amorphous In-Ga-O with In:Ga = 1:1, Ga atom (bonded to 4 O; 2.49 Å from the defect) at an O vacancy holding two H (charge 0; as two H on metals; the missing O was bonded to 1 In and 2 Ga; nearest metals Ga at 1.8 Å, In at 2.1 Å, Ga at 2.9 Å, Ga at 3.0 Å and Ga at 3.3 Å) / HSE06 on r²SCAN geometries (remark: such values missed their lab check; a learned potential made the glass; includes a lasting rearrangement of the glass) / quadrupole coupling C_Q of ⁷¹Ga 29.1 MHz
amorphous Ga2O3, Ga atom (bonded to 5 O; 2.69 Å from the defect) at an O vacancy (charge +2; the missing O was bonded to 3 Ga; nearest metals Ga at 2.2 Å, Ga at 2.3 Å, Ga at 2.7 Å, Ga at 3.3 Å and Ga at 3.8 Å) / HSE06 on r²SCAN geometries (remark: such values missed their lab check; a learned potential made the glass) / quadrupole coupling C_Q of ⁷¹Ga -8.1 MHz